{"formula": "cubic CoSi2", "sg": "Fm-3m", "case": "(111) cleavage with Ir replacing Co atoms at the fracture plane, fluorite prototype, 2.05 Ir/nm² or 1 per 4 primitive cells in the plane, uncharged cell, cleavage between planes with d = 1.53 Å, Si outermost on both fracture surfaces, Ir on the surface once the cleaved slab is relaxed", "xc": "r²SCAN", "work function φ (of the face with Ir) [eV]": 5.14}